First-principles data

When Nb3 Ta4 W1 (P4/mmm) is calculated with DFT-PBEsol, the average volume per atom is 17.3 Å3/atom.